{"compound": "O vacancy with added 2 H near the interface of SiO2 on the polar faces of 4H-SiC", "system": "3.1 Å into the amorphous SiO2 from interface 1, the Si face, (0001), of 4H-SiC against SiO2", "method": "HISS", "remark": "one site in one model; not checked against measurements", "binding energy of 2 H relative to free atoms (positive = bound), in charge state +2 before and after [eV]": 6.23, "binding energy (positive if bound) relative to 2 free H atoms (Fermi level at the VBM of 4H-SiC) [eV]": 6.23}
{"compound": "missing O atom with 2 H atoms added, near the boundary of monoclinic HfO2(001) on amorphous SiO2", "system": "0.2 Å into the monoclinic HfO2 from interface 1", "method": "HISS", "remark": "one site in one model; the defect moves or rebonds away from this site; the passivant doesn't stay bonded at the defect; not checked against measurements", "binding energy (positive if bound) relative to 2 free H atoms (Fermi level at the VBM of monoclinic HfO2) [eV]": 11.22, "binding energy (positive if bound) relative to 2 free H atoms (Fermi level at mid-gap of monoclinic HfO2) [eV]": 4.71}